1. the aqueous cleavage of the Si-C bond of Si(OSiH3)2(OH)-CH3 (a cluster model of a low-k organosilicate) by HF with H3O⁺, 3 further explicit waters, etchant at 1 mol/L, its parts already together, associative path: r²SCAN-D4/SMD//B3LYP-D4 (remark: this method missed its lab check) effective activation Gibbs energy at 25 °C (maximum rise above the lowest preceding minimum, reactants included) 152.4 kJ/mol, log10 of the per-bond transition state theory rate in s⁻¹ at 25 °C with 1 M preformed etchant complex -13.9
2. the aqueous cleavage of the Si-C bond of Si(CH3)(OH)2-CH3 (a cluster model of a low-k organosilicate) by HF2⁻, 3 further explicit waters, etchant at 1 mol/L, associative path: r²SCAN-D4/SMD//B3LYP-D4 (remark: this method missed its lab check) effective activation Gibbs energy at 25 °C (maximum rise above the lowest preceding minimum, reactants included) 141.9 kJ/mol, log10 k (Eyring, per bond, k in s⁻¹, 25 °C, 1 M etchant) -12.1